Simulation summary

Within CCSD(T) with measured sublimation enthalpies, the reaction Ru(PhEt)(chd)(g) + 8 NH3(g) → Ru(s) + C6H6(g) + 8 HCN(g) + 14 H2(g) (PhEt: ethylbenzene, chd: 1,3-cyclohexadiene) is found to have a reaction enthalpy at 298 K of 13.64 eV.
the reaction Mo(CH2CHCHCH2)3(g) + 2 H2(g) → Mo(s) + CH2CHCHCH2(g) + 4 C2H4(g) was studied in ωB97M(2) with measured sublimation enthalpies (remark: the same calculation in ωB97M-V missed its lab check), where its reaction enthalpy at 298 K equals 0.01 eV.
Within CCSD(T) with measured sublimation enthalpies, the reaction of IrH(PF3)4(g) with 1/4 HCHO(g) to give Ir(s), 4 PF3(g), 1/4 CH4(g) and 1/4 H2O(g) is found to have a reaction enthalpy at 298 K of 2.04 eV.
the reaction Rh(Me-amd)(CO)2(g) + 3 O2(g) → Rh(s) + 4 CO2(g) + 2 HCN(g) + 7/2 H2(g) (Me-amd: N,N'-dimethylacetamidinate) was studied in ωB97M(2) with measured sublimation enthalpies (remark: the same calculation in ωB97M-V missed its lab check), where its reaction enthalpy at 298 K equals -10.75 eV.